We ran DFT (PBEsol) on Mo substituting for Cd in chalcopyrite CdSnP2 (I-42d) (1 in 8) and found that its substitution energy E_sub is 1.41 eV.
When tetragonal YTi₂Rh₂ (100) (I4/mmm) (6.3-Å-thick slab) is calculated with DFT (PBEsol), the surface energy σ is 1.86 J/m2.
We ran HSE06 hybrid DFT on an Ag_Cu center in monoclinic Sc₈PdCu₂ (C2/m) (12.5% Ag doping) and found that its mean density of states in a window of roughly ±0.4 eV centred on EF is 0.609 states/eV per atom.
We ran r2SCAN+D3(BJ) on Sn substituting for Se in zinc-blende HgSe (F-43m) (6.25% Sn) (remark: doubtful: the moment doesn't fit the electron count, so bands are partly filled on this k-mesh) and found that its total magnetic moment per cell is 0.963 Bohr magnetons and its max. atomic spin moment ms is 0.140 Bohr magnetons.
We ran HSEsol on a V_Ca⁰ center in tetragonal Ca₂PdNi₃As₄ (P4̄m2) (30-atom simulation cell) and found that its mean density of states in a window of roughly ±0.4 eV centred on EF is 0.446 states/eV per atom.
When orthorhombic Hf₂IrSi₂ (Immm) is calculated with r2SCAN meta-GGA, the mean atomic volume is 16.2 Å^3/atom.
When a V_Ti⁰ center (site 2 of 2) in orthorhombic Ti₃CrN₄ (Pmmm) (32-atom host supercell, chemical potentials taken from the elemental phases) is calculated with PET-OMat-S (machine-learned potential), the energy of formation is 2.77 eV.
We ran HSE06 hybrid DFT on a Ge_Ni⁰ center in tetragonal LaNiRuGe₂ (I4̄m2) (25-atom simulation cell) and found that its mean density of states in a window of roughly ±0.4 eV centred on EF is 0.409 states/eV per atom.
When tetragonal RuCo₂GeSi₂ (110) (P4mm) (8.1-Å-thick slab) is calculated with PET-OMat-S (machine-learned potential), the surface energy σ is 0.93 J/m2.
We ran OFR2 on a Sb_Au⁰ center in cubic AuInSb (F4̄3m) (48-atom simulation cell) and found that its mean density of states in a window of roughly ±0.4 eV centred on EF is 0.489 states/eV per atom.
When trigonal Au₃Ag₂In₄ (112̄0) (P3m1) (9.0-Å-thick slab) is calculated with WC, the WF is 4.28 eV.
We ran HSE06 hybrid DFT on tetragonal Hf₈Sn (101) (I4/mmm) (7.8-Å-thick slab) (remark: doubtful: it includes the strain energy of another functional's geometry) and found that its surface energy σ is 2.11 J/m2.